[Bi(OH)2(H2O)4]+ in aqueous media, roughly octahedral, singlet / ωB97M-V/SMD//B3LYP-D4 with 12 explicit outer waters / average total IAO charge on the outer-sphere water molecules 0.13 e